First-principles data

HSE06 (relaxed in HSE06) run on interstitial H in amorphous InGaZnO4 of low density (5.53 g/cm³), 168-atom sample no. 4, Fermi level at the conduction band minimum, against ½H2 (remark: a learned potential made the glass; the activation energy is too high, to judge by measurements; corrected for the glass's own relaxation) finished: E_f + Em (lowest formation energy, long-range migration barrier), q = +1 = 0.35 eV